Ni<sub>4</sub>PdFe (100) (C2/m), 11.3 Å thick
functional: MACE-MPA-0 (machine-learned potential)
surface energy: 2.35 J/m²

Sr2N2Cl (C2/c), (010) surface, 8.1 Å film
functional: PET-OMat-S (machine-learned potential)
surface energy: 0.55 J/m²

β-molybdenum monoboride (100), 9.4 Å thick
functional: PET-OMat-S (machine-learned potential)
surface energy: 3.44 J/m²

monoclinic V<sub>6</sub>C<sub>5</sub> (110) (C2/m), 4.2 Å thick
functional: HSE06
remark: doubtful: it includes the strain energy of another functional's geometry
surface energy: 3.16 J/m²

AgRbS<sub>3</sub> (001) (C2/c), 10.5 Å thick
functional: LDA
remark: doubtful: it includes the strain energy of another functional's geometry
surface energy: 0.24 J/m²

Ir<sub>2</sub>FeTi<sub>3</sub> (101) (P4/mmm), 11.2 Å thick
functional: r²SCAN
surface energy: 2.73 J/m²

AlWNbTi (110) (P4mm), 6.9 Å thick
functional: rev-vdW-DF2
remark: doubtful: it includes the strain energy of another functional's geometry
surface energy: 2.51 J/m²

In<sub>2</sub>Pd (010) (Fddd), 4.9 Å thick
functional: PET-OMAD-S (machine-learned potential)
surface energy: 0.88 J/m²

LaPd2Sb2 (P4/nmm), (100) surface, 4.6 Å film
functional: r²SCAN
surface energy: 0.70 J/m²

NaYSSe (R3m), (11-20) surface, 4.0 Å film
functional: r²SCAN
surface energy: 0.68 J/m²

LaZn3Al (I4mm), (100) surface, 6.5 Å film
functional: r²SCAN
surface energy: 1.24 J/m²

SrBaSi (110) (F-43m), 8.2 Å thick
functional: MS-B86bl
remark: doubtful: it includes the strain energy of another functional's geometry
surface energy: 0.50 J/m²

Fe<sub>2</sub>BaSi<sub>2</sub> (100) (I4/mmm), 8.1 Å thick
functional: HSE06
remark: doubtful: it includes the strain energy of another functional's geometry
surface energy: -0.41 J/m²

Cu<sub>2</sub>Pd<sub>2</sub>Ba<sub>3</sub> (010) (C2/m), 10.9 Å thick
functional: HSE06
remark: doubtful: it includes the strain energy of another functional's geometry
surface energy: 0.63 J/m²

ZnSrOTe (100) (Cmc2<sub>1</sub>), 6.4 Å thick
functional: HSE06
surface energy: 0.41 J/m²

Ga<sub>3</sub>PtMg (100) (I4mm), 7.6 Å thick
functional: HSE06
remark: doubtful: it includes the strain energy of another functional's geometry
surface energy: 0.94 J/m²

CuAl2-type NiTa<sub>2</sub> (100), 9.2 Å thick
functional: PBEsol
surface energy: 3.06 J/m²

HfScP<sub>2</sub> (10-10) (R-3m), 4.2 Å thick
functional: r²SCAN
surface energy: 1.49 J/m²

LaIrGeN (P4/nmm), (100) surface, 8.1 Å film
functional: r²SCAN
surface energy: 1.33 J/m²

Zn<sub>2</sub>CuRu (10-10) (R-3m), 7.7 Å thick
functional: PBEsol
surface energy: 1.74 J/m²

Fe<sub>2</sub>Sr<sub>2</sub>OSe<sub>2</sub>F<sub>2</sub> (100) (I4/mmm), 4.0 Å thick
functional: HSEsol
remark: doubtful: it includes the strain energy of another functional's geometry
surface energy: 0.70 J/m²

AuPd<sub>5</sub>Mg<sub>4</sub> (110) (P4/mmm), 9.1 Å thick
functional: HSE03
remark: doubtful: it includes the strain energy of another functional's geometry
surface energy: 1.08 J/m²

Sn<sub>3</sub>Ag<sub>2</sub>Au<sub>3</sub> (10-11) (P6<sub>3</sub>/mcm), 11.2 Å thick
functional: PET-MAD-S 1.6 (machine-learned potential)
surface energy: 0.64 J/m²

LaSc2Rh9 (C2/m), (100) surface, 8.4 Å film
functional: HSE06
remark: doubtful: it includes the strain energy of another functional's geometry
surface energy: 1.83 J/m²